First-principles data

[PBEsol+DMFT] CsMnTe2 [P-1]: largest long-lived d-shell local moment in the paramagnetic state = 4.325 Bohr magnetons, maximum instantaneous local moment of a d shell = 4.407 Bohr magnetons
[EAM (force field)] Co2Cu2Al [I4/mmm], (101) surface, 8.2 Å film: E_surf = 1.62 J m⁻²
[DFT (r2SCAN)] TaNbCrRu (110) [P4mm], t_film = 10.9 Å: mean nearest-neighbour distance = 2.607 Å
[DFT (LDA)] TiSnPtSe6 [P312], sheet, 1 layer: calculated minimum direct band gap = 0.391 eV
[DFT (PBEsol)] YScSb2 (001) [Pmmn], t_film = 8.4 Å: WF = 3.98 eV
[DFT (PBEsol)] NiHfAs2 [P4/nmm], (100) surface, 5.7 Å film: WF = 4.51 eV
[r2SCAN+SOC] PdAuIn (11-20) [R-3m], t_film = 6.6 Å: WF = 4.53 eV
[PBEsol+DMFT] Ti3Cu2O [P4132], (001) surface, 5.0 Å film: largest long-lived d-shell local moment in the paramagnetic state = 0.611 Bohr magnetons, maximum instantaneous local moment of a d shell = 1.717 Bohr magnetons, quasiparticle mass enhancement = 1.439